First-principles data

IrSb (P63/mmc) / DFT-LDA / density of states N(E) averaged over approximately EF ± 0.2 eV: 0.463 states/eV per atom / mean magnitude of the group velocity on the Fermi surface: 7.610 10⁵ m/s
La4PtSe3 (Cmmm), +1% uniaxial strain along [010] / DFT (r2SCAN) / density of states N(E) averaged over approximately EF ± 0.2 eV: 0.652 states/eV per atom / strain energy: 0.885 meV/atom / uniaxial stress (+ tensile, − compressive): 1.017 GPa
PbP (P-3m1) / rev-vdW-DF2 / density of states N(E) averaged over approximately EF ± 0.2 eV: 0.597 states/eV per atom / mean magnitude of the group velocity on the Fermi surface: 7.400 10⁵ m/s
CoNiCu6 (Cmmm) / DFT (r2SCAN) / density of states N(E) averaged over approximately EF ± 0.2 eV: 0.482 states/eV per atom / degree of spin polarisation around EF: -23.60 % / maximum local spin moment: 1.949 Bohr magnetons
MnGa2Al6 (P-62m), +1% uniaxial strain along [0001] / DFT (PBEsol) / density of states N(E) averaged over approximately EF ± 0.2 eV: 0.349 states/eV per atom / strain energy: 0.542 meV/atom / uniaxial stress (+ tensile, − compressive): 1.078 GPa
VMn2 (Fd-3m) / DFT (PBEsol) / density of states N(E) averaged over approximately EF ± 0.2 eV: 1.752 states/eV per atom / Voigt–Reuss–Hill shear modulus: 88.36 GPa / VRH Young's modulus: 239.2 GPa / single-crystal elastic constant C11: 346.8 GPa / single-crystal elastic constant C12: 234.7 GPa / single-crystal elastic constant C44: 119.9 GPa
TiMoCo3Pt3 (P-4m2) / PBEsol+SOC / density of states N(E) averaged over approximately EF ± 0.2 eV: 0.961 states/eV per atom / maximum local spin moment: 1.344 Bohr magnetons / magnitude of the largest atomic orbital magnetic moment: 0.086 Bohr magnetons
Cr3IrN (Pm-3m) / DFT (r2SCAN) / density of states N(E) averaged over approximately EF ± 0.2 eV: 0.917 states/eV per atom / degree of spin polarisation around EF: 61.16 % / maximum local spin moment: 1.920 Bohr magnetons
CoNiP (P4/nmm), +3% biaxial strain in the (100) plane / DFT (PBEsol) (remark: doubtful: the average over energy may be far from the value at the Fermi level itself, and can even change the other way) / density of states N(E) averaged over approximately EF ± 0.2 eV: 0.246 states/eV per atom
URhIn (P-62m), +1.5% biaxial strain in the (0001) plane / DFT-LDA / density of states N(E) averaged over approximately EF ± 0.2 eV: 2.321 states/eV per atom / degree of spin polarisation around EF: 61.36 % / maximum local spin moment: 1.533 Bohr magnetons
4H-Ag, +3% shear strain between [1-100] and [11-20] / DFT (PBEsol) / density of states N(E) averaged over approximately EF ± 0.2 eV: 0.271 states/eV per atom / mean magnitude of the group velocity on the Fermi surface: 13.69 10⁵ m/s / strain energy: 1.249 meV/atom / τ: 1.006 GPa
Co8Pt (I4/mmm) / DFT (r2SCAN) / density of states N(E) averaged over approximately EF ± 0.2 eV: 0.785 states/eV per atom / degree of spin polarisation around EF: -67.58 % / maximum local spin moment: 1.890 Bohr magnetons
Mg2Hf4CN (P-3m1) / SCAN / density of states N(E) averaged over approximately EF ± 0.2 eV: 0.488 states/eV per atom
BaScCoO6 (P312), on the lattice of BaScIrO6 / BEEF-vdW / density of states N(E) averaged over approximately EF ± 0.2 eV: 0.689 states/eV per atom / degree of spin polarisation around EF: -99.99 % / maximum local spin moment: 1.437 Bohr magnetons
Nb (Fd-3m) / DFT (PBEsol) / density of states N(E) averaged over approximately EF ± 0.2 eV: 0.990 states/eV per atom / Voigt–Reuss–Hill shear modulus: 49.11 GPa / VRH Young's modulus: 135.2 GPa / total energy with respect to the body-centered cubic phase: 179.2 meV/atom / Hill-averaged Poisson ratio: 0.376 / longitudinal wave speed cL in a polycrystal: 5.405 km s⁻¹ [expt.: Nb (Im-3m): Young's modulus = 104 GPa (298 K, dynamic impact), longitudinal speed of sound = 4.92 km/s (polycrystal, 293 K); Nb (bcc, Im-3m): shear modulus = 37.5 GPa (polycrystal, 298 K), Poisson's ratio = 0.397]
Pb4N2HBr (R-3m) / DFT (PBEsol) / density of states N(E) averaged over approximately EF ± 0.2 eV: 0.198 states/eV per atom
In5N3P2 (R3m) / BEEF-vdW / density of states N(E) averaged over approximately EF ± 0.2 eV: 0.076 states/eV per atom
RuCoO3 (R-3) / DFT (PBEsol) (remark: doubtful: the average over energy may be far from the value at the Fermi level itself, and can even change the other way) / density of states N(E) averaged over approximately EF ± 0.2 eV: 0.624 states/eV per atom / degree of spin polarisation around EF: -30.51 %
La2TiN2Te2 (I4/mmm) / DFT (PBEsol) / density of states N(E) averaged over approximately EF ± 0.2 eV: 0.068 states/eV per atom
Nb2P3 (Cmcm) / DFT (r2SCAN) / density of states N(E) averaged over approximately EF ± 0.2 eV: 0.494 states/eV per atom
Cd4SnSe5 (I4/mmm), +1.5% uniaxial strain along [110] / r2SCAN+D3(BJ) / density of states N(E) averaged over approximately EF ± 0.2 eV: 0.118 states/eV per atom
ScZrBi (P4/nmm) / DFT (PBEsol) / density of states N(E) averaged over approximately EF ± 0.2 eV: 0.920 states/eV per atom / Voigt–Reuss–Hill shear modulus: 29.11 GPa / VRH Young's modulus: 78.27 GPa / single-crystal elastic constant C11: 97.18 GPa / single-crystal elastic constant C12: 75.85 GPa / single-crystal elastic constant C13: 65.54 GPa
V2Ni3 (Cmcm) / DFT (PBEsol) / density of states N(E) averaged over approximately EF ± 0.2 eV: 1.107 states/eV per atom / degree of spin polarisation around EF: -6.43 % / Voigt–Reuss–Hill shear modulus: 78.48 GPa / VRH Young's modulus: 210.2 GPa / maximum local spin moment: 0.434 Bohr magnetons / Hill-averaged Poisson ratio: 0.339
NbMoS4 (R3m) / HSE06+D3(BJ) (remark: doubtful: the average over energy may be far from the value at the Fermi level itself, and can even change the other way) / density of states N(E) averaged over approximately EF ± 0.2 eV: 0.319 states/eV per atom
CoMn (P3m1), -1.2% biaxial strain in the (10-10) plane / DFT (PBEsol) / density of states N(E) averaged over approximately EF ± 0.2 eV: 1.432 states/eV per atom / mean magnitude of the group velocity on the Fermi surface: 2.388 10⁵ m/s / degree of spin polarisation around EF: 0.02 % / maximum local spin moment: 1.093 Bohr magnetons / strain energy: 4.924 meV/atom / avg. in-plane stress (+ = tension): -6.473 GPa
Mg6Ag2Ga (P-3m1) / revTPSS / density of states N(E) averaged over approximately EF ± 0.2 eV: 0.294 states/eV per atom
Fe4AuGeC2 (P-6m2) / DFT (PBEsol) / density of states N(E) averaged over approximately EF ± 0.2 eV: 0.777 states/eV per atom / degree of spin polarisation around EF: -58.41 % / Voigt–Reuss–Hill shear modulus: 60.85 GPa / VRH Young's modulus: 166.8 GPa / single-crystal elastic constant C11: 309.3 GPa / single-crystal elastic constant C12: 174.7 GPa
Zr2IrNi3Si4 (P-4m2) / DFT (r2SCAN) / density of states N(E) averaged over approximately EF ± 0.2 eV: 0.352 states/eV per atom
Ta5Bi (Cmmm) / hybrid DFT (HSE06) / density of states N(E) averaged over approximately EF ± 0.2 eV: 0.519 states/eV per atom
YRh2Al2 (I4/mmm) / mBEEF / density of states N(E) averaged over approximately EF ± 0.2 eV: 0.490 states/eV per atom
TiRuRhAl (F-43m), +1.2% biaxial strain in the (110) plane / TPSS / density of states N(E) averaged over approximately EF ± 0.2 eV: 0.066 states/eV per atom
PtLi8 (I4/mmm) / rSCAN / density of states N(E) averaged over approximately EF ± 0.2 eV: 0.365 states/eV per atom